* (10$\bar{1}$0)-oriented HfRe$_{2}$ surface (#194), 9.0-Å-thick slab: r2SCAN (remark: doubtful: it includes the strain energy of another functional's geometry) surface energy 3.08 J/m2
* (010)-oriented Cd$_{2}$ZnS$_{2}$Se surface (#44), 6.1-Å-thick slab: PBEsol surface energy 0.48 J/m2
* η-AuSn4 (Ccce), (001) surface, 13.3 Å film: PET-MAD-S 1.6 (machine-learned potential) surface energy 0.44 J/m2
* (100)-oriented lanthanum copper oxyselenide surface (#129), 4.0-Å-thick slab: PBEsol surface energy 0.74 J/m2
* (111)-oriented cuprous oxide surface (#224), 9.9-Å-thick slab: CHGNet 0.3.0 (machine-learned potential) surface energy 0.50 J/m2
* (0001)-oriented BaSn$_{3}$ surface (#194), 8.1-Å-thick slab: PBEsol surface energy 0.56 J/m2
* lautite (CuAsS) (Pnma), (010) surface, 7.5 Å film: LDA (remark: doubtful: it includes the strain energy of another functional's geometry) surface energy 0.70 J/m2
* (110)-oriented rock-salt lanthanum monotelluride surface, 9.0-Å-thick slab: rVV10 (remark: doubtful: it includes the strain energy of another functional's geometry) surface energy 0.89 J/m2
* SiC (Ama2), (100) surface, 7.2 Å film: r2SCAN (remark: doubtful: it includes the strain energy of another functional's geometry) surface energy 0.63 J/m2; vs experiment: SiC (hexagonal, P63mc): mean surface energy = 3 J/m²
* (110)-oriented cubic boron arsenide surface, 13.5-Å-thick slab: PBEsol surface energy 1.70 J/m2
* (11$\bar{2}$0)-oriented Al$_{2}$NP surface (#156), 3.5-Å-thick slab: PBEsol surface energy 0.50 J/m2
* (10$\bar{1}$0)-oriented wurtzite cadmium selenide surface, 7.5-Å-thick slab: PBE+D3(BJ) surface energy 0.40 J/m2
* (11$\bar{2}$0)-oriented dimolybdenum nitride surface (#166), 5.8-Å-thick slab: PET-MAD-S 1.6 (machine-learned potential) surface energy 3.03 J/m2
* (11$\bar{2}$0)-oriented Ca$_{2}$NI surface (#166), 3.8-Å-thick slab: LDA surface energy 0.54 J/m2
* CSi3 (P3m1), (11-20) surface, 5.1 Å film: PET-OMAD-S (machine-learned potential) surface energy 1.01 J/m2
* Sc3InN4 (R-3m), (11-20) surface, 4.8 Å film: PET-MAD-S 1.6 (machine-learned potential) surface energy 2.91 J/m2